DFT results

1. wurtzite GaN, nearest-neighbor Zn_Ga–V_N pair, defect charge of 0: r²SCAN (remark: such values missed their lab check, which had only other elements) average change in gallium 2p binding energy from its perfect-crystal value for 3 atoms 2.4 Å from the defect center (initial-state approximation) 0.57 eV, average change in gallium 2p binding energy from its perfect-crystal value for 3 atoms 4.0 Å from the defect center (initial-state approximation) -0.10 eV